{"formula": "rhombohedral AlB2InO6", "sg": "R-3, no. 148", "xc": "GGA-PBEsol", "mass density [g/cm3]": 4.704, "avg. NN distance r_NN [Å]": 1.515, "a-axis length [Å]": 4.661, "cell parameter along the c axis [Å]": 14.60, "In–neighbour distance averaged over the 6 closest atoms [Å]": 2.181, "Al–neighbour distance averaged over the 6 closest atoms [Å]": 1.921}
{"formula": "monoclinic lithium cobalt aluminum oxide (Li2CoAlO4)", "sg": "C2/m, no. 12", "xc": "GGA-PBE", "average volume per atom [Å3/atom]": 8}
{"formula": "tetragonal V-Rh-Sn compound VRh2Sn", "sg": "I4/mmm, no. 139", "case": "(100) face, film thickness 8.0 Å", "xc": "GGA-PBEsol", "density of electronic states g(E) within roughly 0.2 eV on either side of the Fermi level [states/eV per atom]": 1.103, "spin polarization near E_F [%]": 19.32, "max. atomic spin moment m_s [Bohr magnetons]": 1.786}
{"formula": "Mo2SiGe", "case": "(100) film, about 10 Å thick, with W for the outermost Mo", "xc": "r²SCAN", "electron work function [eV]": 4.4}
{"formula": "PbSnO2", "sg": "P4/nmm", "case": "sheet, 3 layers", "xc": "PBE+D3(BJ)", "calculated electronic band gap [eV]": 0.9}
{"formula": "monoclinic GeO4Ti", "sg": "P2_1/c, no. 14", "case": "(001) face, film thickness 7.4 Å", "xc": "optB88-vdW", "electron affinity χ [eV]": 4.9}
{"formula": "hexagonal lanthanum oxide (La2O3)", "sg": "P6/mmm, no. 191", "case": "oxygen-site nitrogen (NO), substitution level 1/18", "xc": "SevenNet-l3i5 (machine-learned potential)", "substitution energy E_sub [eV]": 5.0}
{"formula": "rhombohedral Ba-Cu-Ga compound BaCu2Ga", "sg": "R-3m, no. 166", "case": "(11-20) face, film thickness 4.3 Å", "xc": "SevenNet-l3i5 (machine-learned potential)", "surface energy per unit area [J/m²]": 0.7}
{"formula": "orthorhombic AsGaIn2Sb2", "sg": "Imm2, no. 44", "case": "(010) face, film thickness 6.7 Å", "xc": "MACE-MPA-0 (machine-learned potential)", "surface energy per unit area [J/m²]": 0.4}
{"formula": "trigonal ordered Ga0.5Al0.5N", "sg": "P3m1, no. 156", "case": "neutral nitrogen vacancy (VN) (next to 1 Al and 3 Ga), 36-atom simulation cell", "xc": "GGA-PBEsol", "average displacement of first-nearest-neighbor atoms away from the defect site [Å]": -0.064, "maximum atomic displacement in the host lattice [Å]": 0.102}
{"formula": "orthorhombic Al2GeLu2Si", "sg": "Imm2, no. 44", "xc": "GGA-PBEsol", "formation energy per atom [eV per atom]": -0.5}
{"formula": "Co2ZrSi2", "sg": "I4/mmm", "case": "(100) surface, 3.7 Å film", "xc": "GGA-PBE", "density of electronic states g(E) within roughly 0.2 eV on either side of the Fermi level [states/eV per atom]": 0.901}
{"formula": "orthorhombic Ga2SeTe3Tl2", "sg": "Fmm2, no. 42", "case": "neutral tellurium vacancy (VTe) (site 2 of 2), 32-atom simulation cell", "xc": "GGA-PBEsol", "average displacement of first-nearest-neighbor atoms away from the defect site [Å]": -0.166, "maximum atomic displacement in the host lattice [Å]": 0.413}
{"formula": "Cd2SeS", "sg": "Pmn21", "xc": "PET-OMat-S (machine-learned potential)", "formation energy per atom [eV per atom]": -0.6}
{"formula": "SnSiO4", "sg": "Cc", "xc": "SevenNet-l3i5 (machine-learned potential)", "average volume per atom [Å3/atom]": 22}
{"formula": "trigonal Al4AsGa2PSb4", "sg": "P3m1, no. 156", "xc": "SCAN", "remark": "doubtful: it includes the strain energy of another functional's geometry", "ΔE_mix vs. P3m1 GaAl2PSb2 and P3m1 GaAl2AsSb2 [meV per atom]": -0.846}
{"formula": "Zr2N", "sg": "P42/mnm", "case": "(001) surface, 6.5 Å film", "xc": "GGA-PBE", "density of electronic states g(E) within roughly 0.2 eV on either side of the Fermi level [states/eV per atom]": 0.901}
{"formula": "NaLaHf2O6", "sg": "I-42m", "xc": "GGA-PBE", "formation energy per atom [eV per atom]": -3.3}
{"formula": "LaCu2Ni3", "sg": "P6/mmm", "xc": "PET-OMat-S (machine-learned potential)", "average volume per atom [Å3/atom]": 15}
{"formula": "monoclinic Ga2O3", "case": "(100) face, film thickness 17.7 Å", "xc": "GGA-PBE", "calculated smallest direct gap [eV]": 2.494, "measured": "bulk Ga2O3 (β, C2/m): smallest direct gap 4.9 eV (ARPES)"}
{"formula": "trigonal Ge3Si2Sn", "sg": "P3m1, no. 156", "case": "(11-20) face, 6.1 Å film with H-terminated surfaces", "xc": "WC", "electron affinity χ [eV]": 3.1}
{"formula": "trigonal ordered In0.5Ga0.5P", "sg": "P3m1, no. 156", "case": "neutral indium vacancy (VIn), 36-atom simulation cell", "xc": "PBE+D3", "remark": "doubtful", "total spin magnetic moment of the cell [Bohr magnetons]": 0.232, "max. atomic spin moment m_s [Bohr magnetons]": 0.089}
{"formula": "tetragonal potassium iridium oxide (K4IrO4)", "sg": "I4/m, no. 87", "case": "(100) face, film thickness 7.8 Å", "xc": "PW91", "net magnetic moment μ [μB per atom]": 0.3}
{"formula": "Ga2NAs", "sg": "R3m", "xc": "GGA-PBEsol", "a-axis length [Å]": 3.576, "cell parameter along the c axis [Å]": 18.06, "mass density [g/cm3]": 5.687, "avg. NN distance r_NN [Å]": 2.090, "separation of the closest pair of atoms [Å]": 1.945}
{"formula": "β-Si3N4", "sg": "P63/m", "xc": "HSE06@PBE", "calculated maximum gap around the Fermi energy [eV]": 5.785, "calculated ε(lowest unoccupied) − ε(highest occupied) [eV]": 5.785, "measured": "Si3N4 (amorphous): band gap 5.0 eV (298 K)"}
{"formula": "cubic Li-Ru-Ga compound LiRuGa2", "sg": "Fm-3m, no. 225", "case": "(110) face, film thickness 6.4 Å", "xc": "GGA-PBE", "density of electronic states g(E) within roughly 0.2 eV on either side of the Fermi level [states/eV per atom]": 0.551}
{"formula": "monoclinic Ge3Si3VW2", "sg": "Cm, no. 8", "xc": "MACE-MPA-0 (machine-learned potential)", "formation energy per atom [eV per atom]": -0.2}
{"formula": "Ga2AlAs3", "sg": "Imm2", "case": "(010) surface, 12.1 Å film", "xc": "r²SCAN", "ionization energy [eV]": 5.4}
{"formula": "trigonal AsO6PbSb", "sg": "P-31c, no. 163", "xc": "HSE", "calculated electronic band gap [eV]": 3.3}
{"formula": "monoclinic hafnium zirconium nitride (HfZr2N3)", "sg": "C2/m, no. 12", "xc": "GGA-PBEsol", "calculated electronic band gap [eV]": 0.0}
{"formula": "sodium aluminum silicide (NaAlSi)", "case": "(100) thin film, thickness ~8 Å, Zn replacing the outermost Al atoms", "xc": "LDA", "remark": "doubtful", "density of electronic states g(E) within roughly 0.2 eV on either side of the Fermi level [states/eV per atom]": 0.628}
{"formula": "monoclinic indium gallium aluminum nitride (In3Ga2AlN6)", "sg": "Cm, no. 8", "case": "neutral gallium vacancy (VGa) (site 2 of 2), 36 atoms per supercell, pure elements as reference", "xc": "GGA-PBEsol", "formation enthalpy [eV]": 7.4}